Calculated properties

According to r2SCAN+rVV10, monoclinic Cs2Cu2NpSe4 in C2/m has a mean Bader charge (Cs) of 0.77 e, a mean Bader charge (Cu) of 0.38 e, a mean Bader charge (Np) of 1.85 e and a mean Bader charge (Se) of -1.03 e.

According to r2SCAN meta-GGA, orthorhombic As3NiSr2 in Fmmm has a mean Bader charge (Sr) of 1.43 e, a mean Bader charge (Ni) of -0.29 e and a mean Bader charge (As) of -0.86 e.

According to r2SCAN meta-GGA, tetragonal Nb8Ni2PdSb4 in I-42m has a mean Bader charge (Nb) of 0.75 e, a mean Bader charge (Ni) of -1.03 e, a mean Bader charge (Pd) of -0.53 e and a mean Bader charge (Sb) of -0.85 e.

According to r2SCAN+rVV10, monoclinic AsBa6Sb2Te in P21/c has a mean Bader charge (Ba) of 1.23 e, a mean Bader charge (Sb) of -1.97 e, a mean Bader charge (As) of -1.92 e and a mean Bader charge (Te) of -1.54 e.

At the r2SCAN+rVV10 level, trigonal Al2Br8LiTl in P-3 shows a mean Bader charge (Li) of 0.91 e, a mean Bader charge (Tl) of 0.78 e, a mean Bader charge (Al) of 2.36 e and a mean Bader charge (Br) of -0.80 e.

At the r2SCAN meta-GGA level, tetragonal AgNi2Se4V in P-42m shows a mean Bader charge (Ag) of 0.31 e, a mean Bader charge (Ni) of 0.37 e, a mean Bader charge (V) of 1.32 e and a mean Bader charge (Se) of -0.59 e.

According to r2SCAN+rVV10, In4IBr3 in Cmmm has a mean Bader charge (In) of 0.69 e, a mean Bader charge (I) of -0.62 e and a mean Bader charge (Br) of -0.72 e.

According to r2SCAN meta-GGA, rhombohedral Al2La4Zn in R-3m has a mean Bader charge (La) of 1.01 e, a mean Bader charge (Zn) of -0.80 e and a mean Bader charge (Al) of -1.62 e.

According to r2SCAN+U, monoclinic Li4MnO8V3 in C2/m has a mean Bader charge (Li) of 0.90 e, a mean Bader charge (Mn) of 1.77 e, a mean Bader charge (V) of 1.89 e and a mean Bader charge (O) of -1.38 e.

At the r2SCAN meta-GGA level, Mn2CoRu in Imm2 shows a mean Bader charge (Mn) of 0.50 e, a mean Bader charge (Co) of -0.19 e and a mean Bader charge (Ru) of -0.81 e.

According to r2SCAN meta-GGA, cubic Ag3P6Sn5 in I-43m has a mean Bader charge (Ag) of 0.13 e, a mean Bader charge (Sn) of 0.85 e and a mean Bader charge (P) of -0.78 e.

According to r2SCAN+rVV10, tetragonal Br5HgRbTl2 in I4/mcm has a mean Bader charge (Rb) of 0.86 e, a mean Bader charge (Tl) of 0.69 e, a mean Bader charge (Hg) of 0.67 e and a mean Bader charge (Br) of -0.58 e.

At the r2SCAN meta-GGA level, cubic In5S8Zn in F-43m shows a mean Bader charge (Zn) of 0.98 e, a mean Bader charge (In) of 1.37 e and a mean Bader charge (S) of -0.98 e.

According to r2SCAN meta-GGA, orthorhombic BaC2Ni in Amm2 has a mean Bader charge (Ba) of 1.34 e, a mean Bader charge (Ni) of 0.22 e and a mean Bader charge (C) of -0.78 e.

According to r2SCAN meta-GGA, tetragonal CoGa8Zr2 in P4/mmm has a mean Bader charge (Zr) of 1.32 e, a mean Bader charge (Co) of -0.57 e and a mean Bader charge (Ga) of -0.26 e.

According to r2SCAN meta-GGA, tetragonal CaPRu in P4/nmm has a mean Bader charge (Ca) of 1.29 e, a mean Bader charge (Ru) of -0.29 e and a mean Bader charge (P) of -1.00 e.

According to r2SCAN meta-GGA, rhombohedral Fe6InN2Zn in R-3m has a mean Bader charge (Fe) of 0.51 e, a mean Bader charge (Zn) of -0.07 e, a mean Bader charge (In) of 0.03 e and a mean Bader charge (N) of -1.51 e.

According to r2SCAN meta-GGA, La2Cu4InGa3 in P-4m2 has a mean Bader charge (La) of 1.54 e, a mean Bader charge (Cu) of -0.53 e, a mean Bader charge (In) of -0.06 e and a mean Bader charge (Ga) of -0.30 e.

At the r2SCAN meta-GGA level, tetragonal F8LaNa2Y in I-4m2 shows a mean Bader charge (Na) of 0.91 e, a mean Bader charge (La) of 2.36 e, a mean Bader charge (Y) of 2.41 e and a mean Bader charge (F) of -0.83 e.

According to r2SCAN+U, UV3O10 in P-1 has a mean Bader charge (U) of 3.07 e, a mean Bader charge (V) of 2.35 e and a mean Bader charge (O) of -1.01 e.

At the r2SCAN meta-GGA level, hexagonal HPTi in P-6m2 shows a mean Bader charge (Ti) of 1.58 e, a mean Bader charge (P) of -1.13 e and a mean Bader charge (H) of -0.46 e.

According to r2SCAN meta-GGA, tetragonal LaMg9Rh2 in I41/amd has a mean Bader charge (La) of 1.22 e, a mean Bader charge (Mg) of 1.03 e and a mean Bader charge (Rh) of -5.24 e.

According to r2SCAN meta-GGA, MnPd3Pt12 in P4/mmm has a mean Bader charge (Mn) of 1.14 e, a mean Bader charge (Pd) of 0.18 e and a mean Bader charge (Pt) of -0.14 e.

At the r2SCAN meta-GGA level, Zr2FeIr in Fm-3m shows a mean Bader charge (Zr) of 1.53 e, a mean Bader charge (Fe) of -0.73 e and a mean Bader charge (Ir) of -2.33 e.

According to r2SCAN+rVV10, triclinic C15H10F6S2 in P-1 has a mean Bader charge (C) of 0.18 e, a mean Bader charge (H) of 0.07 e, a mean Bader charge (S) of 0.28 e and a mean Bader charge (F) of -0.67 e.

At the r2SCAN meta-GGA level, tetragonal MnRu3Ti4 in P4/mmm shows a mean Bader charge (Ti) of 1.34 e, a mean Bader charge (Mn) of -0.91 e and a mean Bader charge (Ru) of -1.49 e.

At the r2SCAN meta-GGA level, PbAl12O19 in P63/mmc shows a mean Bader charge (Pb) of 1.44 e, a mean Bader charge (Al) of 2.58 e and a mean Bader charge (O) of -1.71 e.

According to r2SCAN+rVV10, monoclinic BeKPuSe3 in P21/m has a mean Bader charge (K) of 0.82 e, a mean Bader charge (Be) of 1.63 e, a mean Bader charge (Pu) of 1.72 e and a mean Bader charge (Se) of -1.39 e.

At the r2SCAN+rVV10 level, orthorhombic IScTe in Pmmn shows a mean Bader charge (Sc) of 1.73 e, a mean Bader charge (Te) of -1.11 e and a mean Bader charge (I) of -0.62 e.

At the r2SCAN meta-GGA level, Ba2Ag6ZnSn in R-3m shows a mean Bader charge (Ba) of 1.32 e, a mean Bader charge (Ag) of -0.41 e, a mean Bader charge (Zn) of 0.14 e and a mean Bader charge (Sn) of -0.29 e.

At the r2SCAN meta-GGA level, orthorhombic AlFeGaNi in Pmmm shows a mean Bader charge (Fe) of -0.81 e, a mean Bader charge (Ni) of -1.00 e, a mean Bader charge (Ga) of 0.07 e and a mean Bader charge (Al) of 1.75 e.

At the r2SCAN meta-GGA level, SrPd3Bi2 in C2/m shows a mean Bader charge (Sr) of 1.41 e, a mean Bader charge (Pd) of -0.50 e and a mean Bader charge (Bi) of 0.04 e.